Simulation summary

Compound; System; Method; Remark; Reaction barrier measured from the adsorbed reactant [eV]
reaction Ru(Me-amd)* → Ru* + Me-amd* on Ru(10-11); Me-amd: N,N'-dimethylacetamidinate; optB88-vdW//rev-vdW-DF2; the same calculation in rev-vdW-DF2 missed its lab check; 0.33
Mo(C2H5)F4* → Mo(C2H4)F4* + H* on Mo(110); -; RPBE//rev-vdW-DF2; -; 0.60